According to DFT (r2SCAN), Ba3La6Co2Cu in P-31m (remark: doubtful: the cell and its end members may not have kept one structure) has an energy of mixing from BaLa2Co and BaLa2Cu in the P-3m1 structure of -32.22 meV/atom.

According to HISS, Ba3CoCu2La6 in P-31m, trigonal (remark: doubtful: the cell and its end members may not have kept one structure) has an energy of mixing from BaLa2Co and BaLa2Cu in the P-3m1 structure of -25.15 meV/atom.